Calculated properties

Formula & Space group & Case & Functional & Result \\
\hline
Ba$_{2}$RuVO$_{6}$ & P4/mmm, no. 123 & +2% uniaxial strain parallel to [110] & GGA-PBE & mean transverse strain -0.434 % \\
vacancy-ordered double perovskite cesium hexachlorotellurate(IV) & - & (001)-plane biaxial strain: -2% & GGA-PBEsol & mean electron mass 0.59 m_e \\